DFT results

## (310)-oriented Zr5Al3 surface [I4/mcm]
r²SCAN results
surface formation energy: 1.9 J/m²

## (100)-oriented CsPtHg3 surface [Pm-3m]
r²SCAN results
surface formation energy: 0.5 J/m²

## (011)-oriented Mn3Fe surface [Pmmm]
r2SCAN+rVV10 results
surface formation energy: 2.5 J/m²

## (10-10)-oriented Hf2TlC surface [P63/mmc]
r²SCAN results
surface formation energy: 1.8 J/m²

## (100)-oriented PrYCo4 surface [F-43m]
r²SCAN results
surface formation energy: 1.3 J/m²

## Ta2Fe3Ga [P63/mmc], (10-13) surface
r²SCAN results
surface formation energy: 2.8 J/m²

## (001)-oriented Zr8O3N2 surface [C2/m]
r²SCAN results
surface formation energy: 1.8 J/m²

## (11-20)-oriented W6Mo surface [R-3]
r²SCAN results
surface formation energy: 3.6 J/m²